Computed values

formula & symmetry & system & method & result \\
\hline
SiO2 & C2 & V substituting for Si (site 4 of 4), 25% V & r2SCAN & net spin moment of the cell 1 μB; largest spin moment on one atom 0.792 μB \\
rutile magnesium difluoride(110) & - & 16.4 Å thick film & r2SCAN & surface energy 0.78 J/m2 \\
tetragonal Ca3Ga2O6 & I4/mmm & N_{O} (2-fold site), 4.17% N doping & HSE06 & calculated widest gap near the Fermi level 2.318 eV; calculated gap between filled and empty levels 2.318 eV; net spin moment of the cell 1 μB; largest spin moment on one atom 0.651 μB \\
Y2HfP3 & I4/mmm & neutral Hf-on-Y antisite, 30-atom cell, from the pure elements & r2SCAN & defect formation energy 1.05 eV \\
tetragonal Al8NP7 & P-4m2 & P_{N}^{0}, 64-atom supercell & DD-RSH-CAM & calculated widest gap near the Fermi level 1.937 eV; calculated gap between filled and empty levels 1.937 eV \\
monoclinic ordered In0.4Ga0.6As0.4Sb0.6 & Cm & Sn_{As} (next to 4 Ga), sublattice concentration 1/6 & r2SCAN+SOC & calculated gap between filled and empty levels 0.000 eV \\
tetragonal NbMo4 & I4/m & - & r2SCAN+rVV10 & density of states within about 0.4 eV of the Fermi level 0.505 states/eV per atom \\
monoclinic H2V2O5(100) & C2/m & 6.0 Å thick film & MACE-MPA-0 (machine-learned potential) & surface energy 0.54 J/m2 \\
monoclinic CuIn3(110) & P2_1/m & 10.6 Å thick film & r2SCAN & calculated band gap 0.00 eV \\
orthorhombic YPt2Si & Pnma & - & r2SCAN & density of states within about 0.4 eV of the Fermi level 0.351 states/eV per atom \\
monoclinic Ag2HgSiOSe3 & Cm & - & SevenNet-0 (machine-learned potential) & volume 24.4 Å³/atom \\
Co3Ni & P63/mmc & neutral Co vacancy, 24-atom cell, Co-rich & r2SCAN & defect formation energy 2.10 eV \\